We ran CCSD(T)//ωB97X-D3(BJ) on LiH(g) + e⁻ → Li(g) + H⁻(g) (remark: not checked against measurements) and found that its minimum energy thermochemically required for the reaction at 0 K is 1.67 eV.